Calculated properties

Compound, Case, Functional, Remark, Initial-state O 1s binding-energy shift (relative to its element's mean in the defect-free film) [eV], Initial-state O 1s binding-energy shift (relative to the same atom without the defect) [eV]
Ga-Zn-O in the amorphous phase (Ga:Zn at. ratio 5:1), "O atom (bonded to 3 Ga; 3.38 Å from the defect) at an O vacancy holding two H (charge +2; as one H on metal and a hydroxyl; the missing O was bonded to 3 Ga; nearest metals Ga at 1.9 Å, Ga at 2.0 Å, Ga at 2.1 Å, Zn at 3.0 Å and Ga at 3.1 Å)", r2SCAN, "not checked against measurements; a learned potential made the glass; without the cell's charged background, about 0.2 eV higher per unit of positive charge; with the core hole its sign may differ", 0.30, 0.30
InGaZnO4 in the amorphous phase, "O atom (bonded to 2 In and 1 Ga; 2.69 Å from the defect) at an O vacancy with one H 4.0 Å away (charge -1; as H on metal; the missing O was bonded to 1 In, 1 Ga and 1 Zn; the metals nearest to the vacant site are Ga at 1.4 Å, In at 1.7 Å, Zn at 2.2 Å, Zn at 3.3 Å and In at 3.5 Å)", r2SCAN, "not checked against measurements; a learned potential made the glass; metals trap two of the electrons, and in HSE06 such forms are almost never as stable as charge +1; without the cell's charged background, about 0.2 eV higher per unit of positive charge; with the core hole its sign may differ", -0.02, 0.13